Calculated properties

With transition-state theory on ωB97M-V//r²SCAN+rVV10, we obtain for the ligand transfer F* + AlCl(CH3)2 → CH3* + AlFCl(CH3), which hands CH3 to the added Zr atom (originally bonded to 6 F) on β-ZrF₄(100) bearing one additional ZrF₄ unit (surface unit cell of 1.54 nm²) (remark: r2SCAN+rVV10 missed its lab check on barriers; a higher saddle may lie on the way; a lower path may exist; a surface atom is also pulled from its site; the products lie above the transition state) a base-10 logarithm of the forward rate per unoccupied site in s⁻¹, from the gas at 1 Torr, 350 °C of 1.2, a common logarithm of the elementary-step rate constant in s⁻¹ at 150 °C, referenced to the adsorbed state of -2.2, a common logarithm of the elementary-step rate constant in s⁻¹ at 250 °C, referenced to the adsorbed state of 0.3 and a common logarithm of the elementary-step rate constant in s⁻¹ at 350 °C, referenced to the adsorbed state of 2.0.
Calculations on the etch step (*O)2SiF2 + H2O(g) → (*O)SiF2(OH) + *OH (H2O breaking the Si-O back bond; once the site has reacted with 2 HF) on bare α-quartz SiO2(0001), closed by siloxane bridges (surface unit cell of 1.44 nm²) with transition-state theory on rev-vdW-DF2//r²SCAN+rVV10 (remark: r2SCAN+rVV10 missed its lab check on barriers) yield a base-10 logarithm of the forward rate per unoccupied site in s⁻¹, from the gas at 1 Torr, 25 °C of -9.9, a base-10 logarithm of the forward rate per unoccupied site in s⁻¹, from the gas at 1 Torr, 250 °C of -5.1, a base-10 logarithm of the forward rate per unoccupied site in s⁻¹, from the gas at 1 Torr, 600 °C of -2.5, a common logarithm of the elementary-step rate constant in s⁻¹ at 25 °C, referenced to the adsorbed state of -4.2 and a common logarithm of the elementary-step rate constant in s⁻¹ at 250 °C, referenced to the adsorbed state of 2.0.
Calculations on the reaction O-H* + AlMe3 → O-AlMe2* + CH4 (first ligand exchange) on Ge(100)-(2×1), with one OH and one H on each dimer, and every OH on the same side of the row (1.28 nm² cell) with transition-state theory on ωB97M-V//r²SCAN+rVV10 with a CCSD(T) cluster correction (remark: r2SCAN+rVV10 missed its lab check on barriers) yield a log10 of the rate in s⁻¹ per unoccupied site for gas-phase reactant at 1 Torr crossing the barrier at 300 °C of 4.1, a log10 of the rate in s⁻¹ per unoccupied site for gas-phase reactant at 1 Torr crossing the barrier at 400 °C of 3.5, a log k (base 10, s⁻¹) referenced to the adsorbed state, T = 100 °C of 0.7, a log k (base 10, s⁻¹) referenced to the adsorbed state, T = 200 °C of 3.3, a log k (base 10, s⁻¹) referenced to the adsorbed state, T = 300 °C of 5.0 and a log k (base 10, s⁻¹) referenced to the adsorbed state, T = 400 °C of 6.2.
Calculations on the etch step *NH + HF(g) → F (on 1 Zr) + *NH-H (HF splitting its H-F bond; once the site has reacted with 1 HF) on bare ZrN(100) surface (surface unit cell of 1.36 nm²) with transition-state theory on RPBE//r²SCAN+rVV10 (remark: not checked against measurements; a barrierless path may exist) yield a base-10 logarithm of the forward rate per unoccupied site in s⁻¹, from the gas at 1 Torr, 600 °C of 3.6, a common logarithm of the elementary-step rate constant in s⁻¹ at 25 °C, referenced to the adsorbed state of 2.0, a common logarithm of the elementary-step rate constant in s⁻¹ at 250 °C, referenced to the adsorbed state of 6.9 and a common logarithm of the elementary-step rate constant in s⁻¹ at 600 °C, referenced to the adsorbed state of 9.6.
Calculations on the reaction SiH2Cl2(g) + H* → SiH2Cl* + HCl(g) (exchange with a surface group; the molecule's Si atom gives one of its own H atoms to the leaving group, and takes the surface's) at a surface Si atom on H-covered 4H-SiC(11-20) (1.07 nm² cell) with transition-state theory on rev-vdW-DF2//r²SCAN+rVV10 (remark: not checked against measurements; a lower path may exist) yield a log10 of the gas-surface reaction rate per available site (s⁻¹) at a reactant partial pressure of 1 Torr and 1100 °C of -4.7, a log10 of the gas-surface reaction rate per available site (s⁻¹) at a reactant partial pressure of 1 Torr and 1350 °C of -3.4 and a log10 of the gas-surface reaction rate per available site (s⁻¹) at a reactant partial pressure of 1 Torr and 1600 °C of -2.4.
With transition-state theory on r²SCAN+rVV10, we obtain for the ligand transfer O* + PCl3 → O-PCl2* + Cl*, which hands Cl to a top Ti atom (originally bonded to 5 O) on adsorbate-free rutile-type TiO₂(110) (surface unit cell of 1.15 nm²) (remark: not checked against measurements; a higher saddle may lie on the way; a lower path may exist; a spin crossing wasn't calculated; its electronic state is in doubt; other bonds change too; sensitive to the slab's thickness; the saddle covers only a later part of the step) a base-10 logarithm of the forward rate per unoccupied site in s⁻¹, from the gas at 1 Torr, 350 °C of 4.3.
With transition-state theory on HSE06-D3(BJ)//r²SCAN+rVV10, we obtain for the reaction As(CH3)3(g) → As(CH3)2* + CH3* (dissociative adsorption; As(CH3)2 goes to the P atom and CH3 to the In atom) at two bonded surface atoms (bare In and bare P) on pristine InP(110) (1.47 nm² surface cell) (remark: r2SCAN+rVV10 missed its lab check on barriers; a higher saddle may lie on the way; a lower path may exist) a log10 of the gas-surface reaction rate per available site (s⁻¹) at a reactant partial pressure of 1 Torr and 400 °C of -8.9, a log10 of the gas-surface reaction rate per available site (s⁻¹) at a reactant partial pressure of 1 Torr and 550 °C of -6.9, a log10 of the gas-surface reaction rate per available site (s⁻¹) at a reactant partial pressure of 1 Torr and 700 °C of -5.5, a decadic logarithm of the unimolecular rate constant (s⁻¹) for reaction of the adsorbed complex at 400 °C of -6.9, a decadic logarithm of the unimolecular rate constant (s⁻¹) for reaction of the adsorbed complex at 550 °C of -3.2 and a decadic logarithm of the unimolecular rate constant (s⁻¹) for reaction of the adsorbed complex at 700 °C of -0.6.
Calculations on the reaction O-Al(OMe)2* + H2O → O-Al(OH)(OMe)* + MeOH (co-reactant's ligand exchange; following O-H* + Al(OMe)3 → O-Al(OMe)2* + MeOH; the grafted Al is bonded to one O and two OH of the surface) on hydroxylated α-Al2O3(0001), with 15.3 bridging OH per nm² (1.37 nm² cell) with transition-state theory on RPBE//r²SCAN+rVV10 (remark: r2SCAN+rVV10 missed its lab check on barriers) yield a log10 of the gas-surface reaction rate per available site (s⁻¹) at a reactant partial pressure of 1 Torr and 100 °C of -1.5, a log10 of the gas-surface reaction rate per available site (s⁻¹) at a reactant partial pressure of 1 Torr and 200 °C of -0.8, a log10 of the gas-surface reaction rate per available site (s⁻¹) at a reactant partial pressure of 1 Torr and 300 °C of -0.3 and a log10 of the gas-surface reaction rate per available site (s⁻¹) at a reactant partial pressure of 1 Torr and 400 °C of 0.1.
With transition-state theory on r²SCAN+rVV10, we obtain for the reaction OH* + H2O2 → OOH* + H2O (surface group's replacement) on hydroxylated rutile SnO2(110), with 4.7 terminal OH and 4.7 bridging OH per nm² (1.29 nm² cell) (remark: not checked against measurements; a lower path may exist; sensitive to the slab's thickness) a log10 of the rate in s⁻¹ per unoccupied site for gas-phase reactant at 1 Torr crossing the barrier at 100 °C of -4.5, a log10 of the rate in s⁻¹ per unoccupied site for gas-phase reactant at 1 Torr crossing the barrier at 200 °C of -3.3, a log10 of the rate in s⁻¹ per unoccupied site for gas-phase reactant at 1 Torr crossing the barrier at 300 °C of -2.5, a log10 of the rate in s⁻¹ per unoccupied site for gas-phase reactant at 1 Torr crossing the barrier at 400 °C of -2.0, a log k (base 10, s⁻¹) referenced to the adsorbed state, T = 100 °C of -1.2 and a log k (base 10, s⁻¹) referenced to the adsorbed state, T = 200 °C of 1.6.
Calculations on the reaction N2H4 → NHNH2* + H* (dissociative adsorption) on clean Ag(111) (surface cell area 1.15 nm²) with transition-state theory on rev-vdW-DF2//r²SCAN+rVV10 (remark: r2SCAN+rVV10 missed its lab check on barriers) yield a log10 of the rate in s⁻¹ per unoccupied site for gas-phase reactant at 1 Torr crossing the barrier at 100 °C of -9.6, a log10 of the rate in s⁻¹ per unoccupied site for gas-phase reactant at 1 Torr crossing the barrier at 200 °C of -6.9, a log10 of the rate in s⁻¹ per unoccupied site for gas-phase reactant at 1 Torr crossing the barrier at 300 °C of -5.1, a log10 of the rate in s⁻¹ per unoccupied site for gas-phase reactant at 1 Torr crossing the barrier at 400 °C of -3.8, a log k (base 10, s⁻¹) referenced to the adsorbed state, T = 100 °C of -6.4 and a log k (base 10, s⁻¹) referenced to the adsorbed state, T = 200 °C of -2.3.
With transition-state theory on HSE06-D3(BJ)//r²SCAN+rVV10, we obtain for the etch step (*Si)GeF3 + HF(g) → *SiH + GeF4(g) (HF breaking the last Ge-Si back bond; once the site has reacted with 2 HF) on Si0.5Ge0.5(100)-(2×1), with one H on each dimer atom (at the Ge that starts bonded to F at 1.73, F at 1.75, F at 1.75 and Si at 2.39 Å, whose 2.39 Å bond breaks, 1.22 nm² cell) (remark: r2SCAN+rVV10 missed its lab check on barriers; one random arrangement of the alloy) a log10 of the forward rate per vacant site (s⁻¹) from the gas at a reactant partial pressure of 1 Torr and 25 °C of -28.0, a log10 of the forward rate per vacant site (s⁻¹) from the gas at a reactant partial pressure of 1 Torr and 250 °C of -14.8, a log10 of the forward rate per vacant site (s⁻¹) from the gas at a reactant partial pressure of 1 Torr and 600 °C of -7.6, a decadic logarithm of the barrier-crossing rate constant in s⁻¹ from the adsorbed state at 25 °C of -23.9, a decadic logarithm of the barrier-crossing rate constant in s⁻¹ from the adsorbed state at 250 °C of -8.4 and a decadic logarithm of the barrier-crossing rate constant in s⁻¹ from the adsorbed state at 600 °C of -0.1.
Calculations on the etch step (*N)(*O)2Si(NH2) + HCl(g) → (*O)2SiCl(NH2) + *NH (HCl breaking the Si-N back bond) on amorphous Si₂N₂O with NH₂, OH and NH surface densities of 1.7, 3.4 and 3.4 nm⁻², respectively (site: Si, initial bonds: O 1.63 Å, O 1.64 Å, N 1.71 Å, N 1.72 Å, bond broken: 1.72 Å, cell area: 1.18 nm²) with transition-state theory on HSE06-D3(BJ)//r²SCAN+rVV10 (remark: r2SCAN+rVV10 missed its lab check on barriers; its edge-sharing tetrahedra may be unusually reactive; one patch of a glass that a learned potential made; one site of one small amorphous model; the surface is metastable, as it has a lower form) yield a log10 of the forward rate per vacant site (s⁻¹) from the gas at a reactant partial pressure of 1 Torr and 250 °C of -3.8 and a log10 of the forward rate per vacant site (s⁻¹) from the gas at a reactant partial pressure of 1 Torr and 600 °C of -1.3.
With transition-state theory on RPBE//r²SCAN+rVV10, we obtain for the ligand transfer F* + SOCl2 → Cl* + SOFCl, which hands Cl to a top Hf atom (originally bonded to 6 F) on glassy HfF₄ (surface unit cell of 1.39 nm²) (remark: r2SCAN+rVV10 missed its lab check on barriers; a lower path may exist; one site of one small amorphous model; the barrier may be largely the molecule's release from another site) a base-10 logarithm of the forward rate per unoccupied site in s⁻¹, from the gas at 1 Torr, 150 °C of -14.1, a base-10 logarithm of the forward rate per unoccupied site in s⁻¹, from the gas at 1 Torr, 250 °C of -11.4 and a base-10 logarithm of the forward rate per unoccupied site in s⁻¹, from the gas at 1 Torr, 350 °C of -9.5.
Calculations on the reaction H(g) + F* → HF(g) (abstraction by a radical) at a surface C atom on (110) surface of diamond covered with hydrogen except at the reaction site (co-adsorbed H on an adjacent C, slab supercell with 1.07 nm² surface area per side) with transition-state theory on RPBE//r²SCAN+rVV10 (remark: r2SCAN+rVV10 missed its lab check on barriers) yield a log10 of the rate in s⁻¹ per unoccupied site for gas-phase reactant at 1 Torr crossing the barrier at 700 °C of 2.7, a log10 of the rate in s⁻¹ per unoccupied site for gas-phase reactant at 1 Torr crossing the barrier at 900 °C of 3.2 and a log10 of the rate in s⁻¹ per unoccupied site for gas-phase reactant at 1 Torr crossing the barrier at 1100 °C of 3.6.
Calculations on the reaction GeH4(g) + NH2* → NH(GeH3)* + H2(g) (exchange with a surface group; the two bonds swap partners) at a surface In atom on InN(0001) with co-adsorbed H on surrounding sites (fractional H surface coverage 0.75, In-H at a neighbouring site, slab supercell with 1.30 nm² surface area per side) with transition-state theory on HSE06-D3(BJ)//r²SCAN+rVV10 (remark: not checked against measurements; a lower path may exist; the saddle may be that of another motion; the surface rearranged as it relaxed) yield a log10 of the rate in s⁻¹ per unoccupied site for gas-phase reactant at 1 Torr crossing the barrier at 400 °C of 0.6, a log10 of the rate in s⁻¹ per unoccupied site for gas-phase reactant at 1 Torr crossing the barrier at 550 °C of 1.2, a log10 of the rate in s⁻¹ per unoccupied site for gas-phase reactant at 1 Torr crossing the barrier at 700 °C of 1.7, a log10(k/s⁻¹) from an intermediate at 400 °C of 3.0, a log10(k/s⁻¹) from an intermediate at 550 °C of 4.9 and a log10(k/s⁻¹) from an intermediate at 700 °C of 6.2.
With transition-state theory on rev-vdW-DF2//r²SCAN+rVV10, we obtain for the reaction O-H* + GaMe3 → O-GaMe2* + CH4 (first ligand exchange) on OH-terminated amorphous InGaZnO₄ (6.9 OH nm⁻²) (1.16 nm² surface cell) (remark: r2SCAN+rVV10 missed its lab check on barriers; one patch of a glass that a learned potential made) a log10 of the gas-surface reaction rate per available site (s⁻¹) at a reactant partial pressure of 1 Torr and 400 °C of 4.0, a decadic logarithm of the unimolecular rate constant (s⁻¹) for reaction of the adsorbed complex at 100 °C of 6.3, a decadic logarithm of the unimolecular rate constant (s⁻¹) for reaction of the adsorbed complex at 200 °C of 7.6, a decadic logarithm of the unimolecular rate constant (s⁻¹) for reaction of the adsorbed complex at 300 °C of 8.4 and a decadic logarithm of the unimolecular rate constant (s⁻¹) for reaction of the adsorbed complex at 400 °C of 9.0.
With transition-state theory on r²SCAN+rVV10, we obtain for the reaction CH3(g) + H* → CH4(g) (abstraction by a radical) at a surface Si atom on H/Si(001)-(2×1) surface (2.36 nm² surface cell) (remark: this method missed its lab check on barriers) a log10 of the gas-surface reaction rate per available site (s⁻¹) at a reactant partial pressure of 1 Torr and 400 °C of 4.3, a log10 of the gas-surface reaction rate per available site (s⁻¹) at a reactant partial pressure of 1 Torr and 600 °C of 4.5, a log10 of the gas-surface reaction rate per available site (s⁻¹) at a reactant partial pressure of 1 Torr and 800 °C of 4.6 and a log10 of the gas-surface reaction rate per available site (s⁻¹) at a reactant partial pressure of 1 Torr and 1000 °C of 4.7.
With transition-state theory on rev-vdW-DF2//r²SCAN+rVV10, we obtain for the reaction Ta-N-H* + Si2Cl6 → Ta-N-Si(SiCl3)Cl2* + HCl (next cycle's ligand exchange; following N-H* + TaCl5 → N-TaCl4* + HCl and then N-TaCl4* + NH3 → N-TaCl3(NH2)* + HCl and then N-TaCl3(NH2)* + NH3 → N-TaCl2(NH2)2* + HCl and then N-TaCl2(NH2)2* + NH3 → N-TaCl(NH2)3* + HCl and then N-TaCl(NH2)3* + NH3 → N-Ta(NH2)4* + HCl; the grafted Ta is bonded to one NH of the surface; SiCl3 = trichlorosilyl) on β-phase Si₃N₄(0001) at coverages of 6.0 NH₂ nm⁻² and 6.0 NH nm⁻² (1.50 nm² surface cell) (remark: r2SCAN+rVV10 missed its lab check on barriers; a higher saddle may lie on the way) a log10 of the gas-surface reaction rate per available site (s⁻¹) at a reactant partial pressure of 1 Torr and 300 °C of 1.6, a log10 of the gas-surface reaction rate per available site (s⁻¹) at a reactant partial pressure of 1 Torr and 400 °C of 1.3, a decadic logarithm of the unimolecular rate constant (s⁻¹) for reaction of the adsorbed complex at 100 °C of -1.5, a decadic logarithm of the unimolecular rate constant (s⁻¹) for reaction of the adsorbed complex at 200 °C of 1.6, a decadic logarithm of the unimolecular rate constant (s⁻¹) for reaction of the adsorbed complex at 300 °C of 3.6 and a decadic logarithm of the unimolecular rate constant (s⁻¹) for reaction of the adsorbed complex at 400 °C of 5.0.
With transition-state theory on rev-vdW-DF2//r²SCAN+rVV10, we obtain for the reaction N2H4 → NHNH2* + H* (dissociative adsorption) on bare InAs(110) surface (surface cell area 1.57 nm²) (remark: r2SCAN+rVV10 missed its lab check on barriers) a log10 of the rate in s⁻¹ per unoccupied site for gas-phase reactant at 1 Torr crossing the barrier at 200 °C of -6.0, a log10 of the rate in s⁻¹ per unoccupied site for gas-phase reactant at 1 Torr crossing the barrier at 300 °C of -4.8, a log10 of the rate in s⁻¹ per unoccupied site for gas-phase reactant at 1 Torr crossing the barrier at 400 °C of -3.9, a log k (base 10, s⁻¹) referenced to the adsorbed state, T = 100 °C of -10.5, a log k (base 10, s⁻¹) referenced to the adsorbed state, T = 200 °C of -5.8 and a log k (base 10, s⁻¹) referenced to the adsorbed state, T = 300 °C of -2.7.
With transition-state theory on rev-vdW-DF2//r²SCAN+rVV10, we obtain for the ligand transfer F* + SiBr4 → Br* + SiFBr3, which hands Br to a top In atom (originally bonded to 3 O and 3 F) on fluorinated (111) facet of bixbyite In₂O₃ carrying 3.4 F per square nanometre (surface unit cell of 1.78 nm²) (remark: r2SCAN+rVV10 missed its lab check on barriers; a higher saddle may lie on the way; a lower path may exist; the barrier may be largely the molecule's release from another site) a base-10 logarithm of the forward rate per unoccupied site in s⁻¹, from the gas at 1 Torr, 150 °C of -4.5, a base-10 logarithm of the forward rate per unoccupied site in s⁻¹, from the gas at 1 Torr, 250 °C of -3.6 and a base-10 logarithm of the forward rate per unoccupied site in s⁻¹, from the gas at 1 Torr, 350 °C of -2.9.
Calculations on the ligand transfer O* + WOF4 → O-WOF3* + F*, which hands F to a top Mo atom (originally bonded to 6 O) on bare α-MoO3(010) (1.29 nm² cell) with transition-state theory on RPBE//r²SCAN+rVV10 (remark: not checked against measurements; a higher saddle may lie on the way; a lower path may exist; the slab may be too thin) yield a base-10 logarithm of the forward rate per unoccupied site in s⁻¹, from the gas at 1 Torr, 150 °C of -21.8, a base-10 logarithm of the forward rate per unoccupied site in s⁻¹, from the gas at 1 Torr, 250 °C of -17.6 and a base-10 logarithm of the forward rate per unoccupied site in s⁻¹, from the gas at 1 Torr, 350 °C of -14.8.
Calculations on the reaction N2H4 → NHNH2* + H* (dissociative adsorption) on clean Al(111) (surface cell area 1.10 nm²) with transition-state theory on r²SCAN+rVV10 (remark: this method missed its lab check on barriers) yield a log10 of the rate in s⁻¹ per unoccupied site for gas-phase reactant at 1 Torr crossing the barrier at 200 °C of 1.9, a log10 of the rate in s⁻¹ per unoccupied site for gas-phase reactant at 1 Torr crossing the barrier at 300 °C of 1.9, a log10 of the rate in s⁻¹ per unoccupied site for gas-phase reactant at 1 Torr crossing the barrier at 400 °C of 1.8, a log k (base 10, s⁻¹) referenced to the adsorbed state, T = 100 °C of 1.4, a log k (base 10, s⁻¹) referenced to the adsorbed state, T = 200 °C of 3.6 and a log k (base 10, s⁻¹) referenced to the adsorbed state, T = 300 °C of 5.1.
Calculations on the reaction AsH3(g) + Cl* → AsH2* + HCl(g) (exchange with a surface group; the molecule's H atom bonds to the surface group's Cl atom, and the rest of the molecule stays on the surface) at a surface Ga atom on otherwise clean 2×2-reconstructed GaAs(111)A (co-adsorbed H on an adjacent As, slab supercell with 1.66 nm² surface area per side) with transition-state theory on HSE06-D3(BJ)//r²SCAN+rVV10 (remark: not checked against measurements; the products lie above the transition state) yield a log10 of the rate in s⁻¹ per unoccupied site for gas-phase reactant at 1 Torr crossing the barrier at 400 °C of -2.2, a log10 of the rate in s⁻¹ per unoccupied site for gas-phase reactant at 1 Torr crossing the barrier at 550 °C of -1.3, a log10 of the rate in s⁻¹ per unoccupied site for gas-phase reactant at 1 Torr crossing the barrier at 700 °C of -0.6, a log k (base 10, s⁻¹) referenced to the adsorbed state, T = 400 °C of 2.8, a log k (base 10, s⁻¹) referenced to the adsorbed state, T = 550 °C of 4.5 and a log k (base 10, s⁻¹) referenced to the adsorbed state, T = 700 °C of 5.7.
Calculations on the reaction NH3 → NH2* + H* (dissociative adsorption) on clean Pt(111) (surface cell area 1.07 nm²) with transition-state theory on rev-vdW-DF2//r²SCAN+rVV10 (remark: r2SCAN+rVV10 missed its lab check on barriers; its electronic state is in doubt) yield a log10 of the rate in s⁻¹ per unoccupied site for gas-phase reactant at 1 Torr crossing the barrier at 300 °C of 1.4, a log10 of the rate in s⁻¹ per unoccupied site for gas-phase reactant at 1 Torr crossing the barrier at 400 °C of 1.6, a log k (base 10, s⁻¹) referenced to the adsorbed state, T = 100 °C of -3.1, a log k (base 10, s⁻¹) referenced to the adsorbed state, T = 200 °C of 0.2, a log k (base 10, s⁻¹) referenced to the adsorbed state, T = 300 °C of 2.4 and a log k (base 10, s⁻¹) referenced to the adsorbed state, T = 400 °C of 4.0.